{"formula": "Zr2SnMoS8", "sg": "P2/m", "xc": "rVV10", "formation energy [eV/atom]": -1.11}